Simulation summary

Crystal	Space group	Case	Theory	Remark	Result
bare Cu(111)	-	reaction Si(nBu)(OH)3 → Si(nBu)(OH)2* + OH* (Si(nBu)(OH)3 = butyltrihydroxysilane), 0.88 nm² cell	r²SCAN+rVV10	this method missed its lab check on barriers; crowded by its periodic images	activation barrier relative to the adsorbed state 1.28 eV
the gas-phase oxidative addition PtCl2(CO) + CH3OH → PtH(CH3O)Cl2(CO)	-	-	transition-state theory with Eckart tunneling on ωB97M-V//ωB97X-D3(BJ)	this method missed its lab check on rates; may be far slower at low pressure; the pair may be trapped as a complex	log₁₀ of the second-order rate constant (cm³ molecule⁻¹ s⁻¹) in the infinite-pressure limit at 100 °C -25.7; log₁₀ of the second-order rate constant (cm³ molecule⁻¹ s⁻¹) in the infinite-pressure limit at 200 °C -23.3; log₁₀ of the second-order rate constant (cm³ molecule⁻¹ s⁻¹) in the infinite-pressure limit at 300 °C -21.7; log₁₀ of the second-order rate constant (cm³ molecule⁻¹ s⁻¹) in the infinite-pressure limit at 400 °C -20.5
theta-aluminum oxide	C2/m, No. 12	pair made of substitutional silicon on the aluminum site and a vacant aluminum site, in the lowest form on its migration path	PBEsol	a rival form or path lies close; not checked against measurements	lowest principal value of the defect elastic dipole, q = -2, Fermi energy at the valence-band maximum (expansion positive) -17.9 eV; intermediate principal value of the force dipole tensor (elastic dipole, positive for dilation of the crystal) in the -2 charge state, EF at the valence band top 0.6 eV; maximum eigenvalue of the elastic dipole tensor Pij for q = -2 and EF = E_VBM (positive = expansive) 5.9 eV
a-TiO₂ slab with 4.1 surface OH per nm²	-	tetrakis(dimethylamido)molybdenum adsorbed, 1.46 nm² cell	transition-state theory on optB88-vdW//r²SCAN+rVV10	not checked against measurements; an electron probably moves on adsorption; one patch of a glass that a learned potential made	Arrhenius activation energy Ea,des for desorption of the intact molecule, T = 250 °C 2.20 eV; log10 of the molecular desorption rate constant in s⁻¹ at 150 °C -4.4; log10 of the molecular desorption rate constant in s⁻¹ at 250 °C 0.7; log10 of the molecular desorption rate constant in s⁻¹ at 350 °C 4.0; log10 of the molecular desorption rate constant in s⁻¹ at 450 °C 6.5